Sn2CuMgH6 [No. 38] by PBEsol (remark: doubtful: it includes the strain energy of another functional's geometry) => formation energy 0.23 eV per atom
ordered CdS0.5Se0.25Te0.25 [No. 25], under an applied pressure of 3 GPa by rev-vdW-DF2 => longest distance from Se to its first shell of neighbours 2.762 Å, change in volume -7.367 %